First-principles data

| Formula | Space group | Case | Theory | Result |
|---|---|---|---|---|
| Ti2PtAl3 | Cmmm, no. 65 | neutral vacant Al site (Va_Al) (next to 4 Al, 4 Pt and 4 Ti), 36-atom cell, chemical potentials of the pure elements | r²SCAN+SOC | defect formation enthalpy ΔHf 2.06 eV |
| LuCuO2 | R-3m | - | RS-DDH | calculated largest eigenvalue gap in the neighborhood of the Fermi level 4.332 eV; calculated energy separation between the highest filled and lowest empty states 4.332 eV |
| La2Pt6Pd2P | Cm, no. 8 | neutral vacant Pt site (Va_Pt) (8-fold site), 33 atoms/cell | HSEsol | average DOS within approximately ±0.4 eV of the Fermi level 0.374 states/eV per atom |
| CrPdP | - | (10-10) surface slab, ≈11 Å thick, Cr → W substitution at the outermost Cr sites | PBEsol+DMFT | largest local d moment surviving at long times in the paramagnet 3.317 μ_B; largest instantaneous d-electron local moment 3.581 μ_B |
| Ti5In | P-62m, no. 189 | neutral vacant Ti site (Va_Ti) (next to 2 In and 10 Ti), 36 atoms/cell | PBEsol | average DOS within approximately ±0.4 eV of the Fermi level 1.170 states/eV per atom |
| AgHg2AlS4 | Ama2, no. 40 | - | HSE06 | calculated energy gap 1.29 eV |
| Ir2Co3 | I4/mmm | Ni substituting for Ir, 1 in 10 | MACE-MPA-0 (machine-learned potential) | ΔE_sub -0.06 eV |
| Ba2Sr2Ir2O9 | P-3m1, no. 164 | - | v2-sregTM | magnetic moment 0.27 μB per atom |